Computed values

- cadmium(II) iodide (space group R3̄m, No. 166), isolated sheet, 1-layer: r2SCAN+D3(BJ) cleaving energy 0.19 J/m²
- LiTaIrAl(110) (space group F4̄3m, No. 216), thickness t = 19.4 Å: HISS E_vac − EF 3.86 eV
- NaAlSe2 (space group C2/m), (001) surface, 5.6 Å film: HISS calculated energy band gap 3.63 eV
- ScBr₂I (space group C2/m, No. 12), isolated sheet, 2 monolayers: LDA CBM depth below vacuum 4.30 eV
- Na₂CdTiO₄(100) (space group I4̄, No. 82), thickness t = 7.6 Å: r2SCAN+D3(BJ)-ATM CBM depth below vacuum 3.08 eV
- HfTa₂N (space group P4/nmm, No. 129), Sn_Hf, 1/8 substitution: PBEsol substitution energy E_sub 5.24 eV
- Y3Ru2Zn (space group P4/mmm), (110) surface, 4.8 Å film: HSE06 (remark: doubtful) density of states within about 0.2 eV of the Fermi energy 0.609 states/eV per atom
- La₂Ru₃Ni (space group R3̄m, No. 166): BEEF-vdW density of states within about 0.4 eV of the Fermi energy 0.953 states/eV per atom
- Cs2LaAgI6 (space group P-3m1), (10-10) surface, 7.2 Å film: PBEsol E_vac − E_VBM 5.07 eV
- LaRhPdSbAs(100) (space group P4/nmm, No. 129), thickness t = 17.9 Å: PBEsol E_vac − EF 4.17 eV
- CaRhBi(010) (space group Pnma, No. 62), thickness t = 7.0 Å: PET-OMat-S (machine-learned potential) specific surface energy 0.73 J/m²
- Tl₃ClBr₂(100) (space group Immm, No. 71), thickness t = 11.5 Å: mTASK E_vac − E_VBM 5.60 eV